DFT results

1. BaHfGe2O7 (space group C2): r2SCAN (remark: signs depend on the cell's orientation) piezoelectric stress coefficient e34 -0.12 C/m2, piezoelectric stress coefficient e36 -0.33 C/m2
2. HfSi2O6 (space group C2/c): r2SCAN band center of the strongest IR absorption 819 cm-1, maximum IR mode intensity 1762 km/mol, total intensity of the IR-active modes 8442 km/mol, highest LO frequency of the IR-active modes 1195 cm-1
3. elemental ruthenium (Ru) (space group P63/mmc): r2SCAN ħω_ph at 50% of cumulative ρ(77 K) 17 meV
4. GaHfF5 (space group C2/c): r2SCAN (remark: has imaginary modes) high-frequency dielectric constant 2.54, optical refractive index 1.59, birefringence magnitude 0.038, optical reflectivity at photon energies below Eg 0.052, high-frequency polarizability α∞ 9.84 Å³ per formula unit, highest LO frequency of the IR-active modes 594 cm-1
5. SmCuP2 (space group I4/mmm): r2SCAN+SOC (remark: The undoped crystal's own electrons and holes change the coefficient by 10 μV/K or more up to 10²¹ per cm³ at 300 K, up to 10²¹ at 600 K and up to 10²¹ at 900 K, and the second set's often at heavier doping and lower temperature too. Those values, of which some even have their sign reversed, hang on the overlap, and on giving electrons and holes the same relaxation time. r2SCAN can close a real gap. In the DFT code and without spin-orbit coupling, HSE06 gives these bands no gap) ratio of a-axis electrical conductivity to relaxation time at 300 K without doping 760 ×10¹⁸ per Ω m s, ratio of a-axis electrical conductivity to relaxation time at 600 K without doping 740 ×10¹⁸ per Ω m s, ratio of a-axis electrical conductivity to relaxation time at 900 K without doping 720 ×10¹⁸ per Ω m s, intrinsic c-axis conductivity normalised by the relaxation time τ at 300 K 34 ×10¹⁸ per Ω m s, intrinsic c-axis conductivity normalised by the relaxation time τ at 600 K 35 ×10¹⁸ per Ω m s, intrinsic c-axis conductivity normalised by the relaxation time τ at 900 K 35 ×10¹⁸ per Ω m s
6. LaCrSeO6 (space group P-31c), 300 K: r2SCAN+U median phonon MFP for thermal transport 17 nm, median group velocity of heat-carrying phonons 2.7 km s⁻¹, κ-weighted median phonon relaxation time 7.2 ps
7. Lu2MnSe4 (space group Fd-3m): r2SCAN+rVV10 and PBEsol+U highest LO frequency of the IR-active modes 237 cm-1
8. BaPt2S3 (space group P41212): r2SCAN+SOC (remark: The undoped crystal's own electrons and holes change the coefficient by 10 μV/K or more up to 10¹⁸ per cm³ at 900 K, and the second set's often at heavier doping and lower temperature too. Those values hang on the gap, and on giving electrons and holes the same relaxation time. r2SCAN usually makes a gap too narrow. HSE06 gives these bands a gap of 2.06 eV) intrinsic S at T = 600 K (DOS scattering model) 406 μV/K, intrinsic S at T = 900 K (DOS scattering model) 61 μV/K
9. ZrPt (space group Cmcm): r2SCAN (remark: has imaginary modes; without LO-TO splitting) highest optical phonon frequency at Γ 191 cm-1
10. neptunium monoselenide (NpSe) (space group Fm-3m): r2SCAN+rVV10 dNN(Np–Se) 2.94 Å
11. ordered Ga0.5Al0.5Sb (space group I-42d): r2SCAN+rVV10 heat capacity per unit mass at constant volume and 298 K 0.273 J g⁻¹ K⁻¹
12. La2Te2S (space group Cmc21), electrons: r2SCAN+SOC 300 K Seebeck coefficient when doped to 1e+18 carriers per cubic centimeter -439 μV/K, 300 K Seebeck coefficient when doped to 1e+19 carriers per cubic centimeter -246 μV/K, 300 K Seebeck coefficient when doped to 1e+20 carriers per cubic centimeter -89 μV/K, 300 K Seebeck coefficient when doped to 1e+21 carriers per cubic centimeter -16 μV/K